Simulation summary

Ge(110), with one H on each top Ge atom, etch step (*Ge)(*GeH)2GeH + N2O(g) → (*GeH)2GeH-O-*Ge + N2(g) (N2O inserting O into the Ge-Ge back bond), 1.36 nm² cell; r2SCAN+rVV10 (remark: its k-points omit Γ, so the gap may be too wide); vacuum-aligned HOMO level of the starting slab: -4.97 eV; lowest unoccupied orbital energy of the initial slab on the absolute vacuum scale: -2.84 eV; highest occupied orbital energy ε_HOMO of the slab relative to E_vac (post-step, any volatile product removed): -5.00 eV
gas-phase oxidative-addition pathway from RhCl3 + HF to RhHCl3F; r2SCAN-D4//ωB97X-D3(BJ) (remark: the same calculation in ωB97M-V missed its lab check on activation energies; a ground state's spin is unsure; part of the path wasn't followed, so the barrier may be higher); TS enthalpy relative to isolated reactants (triplet surface, T = 298 K): 85.1 kJ mol⁻¹
hydroxylated monoclinic HfO2(-111), with 2.3 terminal OH, 2.3 bridging OH and 2.3 H2O per nm², reaction O-H* + SiH2(NEt2)2 → O-SiH2(NEt2)* + HNEt2 (first ligand exchange), 1.31 nm² cell; r2SCAN+rVV10; ΔZPE_ads before reaction: 0.02 eV
amorphous oxide of In and Zn in the atomic ratio 1:5, O atom (bonded to 3 In and 1 Zn; 3.41 Å from the defect) at an O vacancy (charge +2; the missing O was bonded to 1 In and 3 Zn; nearest metals Zn at 2.4 Å, Zn at 2.5 Å, Zn at 2.7 Å, Zn at 3.1 Å and In at 3.1 Å); DFT (r2SCAN) (remark: not checked against measurements; a learned potential made the glass; includes a lasting rearrangement of the glass; without the cell's charged background, about 0.2 eV higher per unit of positive charge; with the core hole its sign may differ); initial-state O 1s core-level shift (CLS) from the mean O binding energy in the defect-free film: 0.08 eV; defect-induced initial-state shift in the O 1s binding energy of the same atom: 0.19 eV
monoclinic Ga2O3, F_O-V_Ga, Ga site with 4 O neighbours at a mean 1.84 Å and O site with 3 Ga neighbours at a mean 1.91 Å, magnetic moment 3 μ_B at q = +1 and 2 μ_B at q = 0, metastable configuration at q = 0; DFT (r2SCAN) (remark: the spin is unsure; the host also self-traps holes; from an extrapolated curve; such barriers missed their lab check, and real ones can be far lower); classical hole-capture energy barrier from the crossing of the configuration-coordinate curves, initial charge 0: 0.10 eV; Marcus activation energy for hole capture by the defect in charge state 0: 0.10 eV
the reaction Si2H6* → 2 SiH3* on Si-terminated C54-TiSi2(111) precovered with 1.7 C6H6 per nm², 1.82 nm² cell; r2SCAN+rVV10//rev-vdW-DF2 (remark: the same calculation in rev-vdW-DF2 missed its lab check on clean surfaces' barriers; the saddle is mainly another motion than the bond's breaking; further bonds break past the saddle); activation barrier for the back reaction starting from separately adsorbed products: 0.48 eV; saddle-point energy with respect to the gaseous reactant: -0.57 eV
regular Zr-O bond near the interface of orthorhombic Hf0.5Zr0.5O2(100) on amorphous SiO2, 0.6 Å into the orthorhombic Hf0.5Zr0.5O2 from interface 1, total charge 0, reaction: Zr-O + H2 → Zr-H + H-O; RPBE (remark: one path at one site in one model; not checked against measurements); activation energy of the forward reaction: 1.70 eV; reverse barrier: 0.77 eV; ΔE_rxn: 0.93 eV
(101) surface of α-cristobalite SiO2 with a single-silanol density of 4.9 nm⁻², C atom (in C6H20HfN3O3Zr; bonded to 3 H and N; one of 6 alike) of the adsorbed product of the step Hf-O-H* + Zr(NMe2)4 → Hf-O-Zr(NMe2)3* + HNMe2 (earlier: HfCl4 binds at O-H and loses Cl as HCl, then H2O replaces the grafted group's Cl with OH, releasing HCl (three times)), surface concentration Γ = 0.61 nm⁻²; PBEsol ΔSCF on r2SCAN+rVV10 geometries (remark: not checked against measurements; the product may have lower forms); ΔBE C 1s vs. isolated Zr(NMe2)4 molecule (C bonded to 3 H and N, 8-atom average): -0.16 eV